Compound & Space group & Theory & Remark & Formation energy per atom [eV atom⁻¹] \\
\hline
PdPt2Ni & Pmmm & GGA-PBEsol & doubtful: it includes the strain energy of another functional's geometry & -0.01 \\